PbBiScO₆ (P4₂nm); r²SCAN+rVV10; crystallographic density Dx: 7.81 g/cm3; energy relative to the most stable decomposition products: 18 meV/atom; cohesive energy per atom: 4.80 eV per atom
Sr₄AcAsSe₄ (I4/mmm); r²SCAN+rVV10; crystallographic density Dx: 5.18 g/cm3; energy relative to the most stable decomposition products: 14 meV/atom; cohesive energy per atom: 4.80 eV per atom